formula & space group & case & theory & remark & result \\
\hline
a-In–Ga–Zn–O with cation ratio In:Ga:Zn = 3:1:1 & - & Zn atom (bonded to 3 O; to 4 O without the defect; 2.06 Å from the defect) at an O vacancy (charge 0; the missing O was bonded to 2 In and 2 Zn; nearest metals In at 1.8 Å, Zn at 2.0 Å, Zn at 2.1 Å, In at 2.4 Å and Zn at 3.2 Å) & DFT (r2SCAN) & such values missed their lab check; a learned potential made the glass & ⁶⁷Zn NQCC (C_Q) 24.4 MHz; EFG asymmetry parameter η 0.51 \\
diamond cubic Si & Fd-3m & C on Si's site next to In on Si's site, charge -1, C3v symmetry, local vibrational mode: the highest of 2, 2-fold degenerate & PBEsol at r2SCAN's lattice & - & vibrational wavenumber in the harmonic approximation using a cell with 64 sites and a single k point 664 cm⁻¹ \\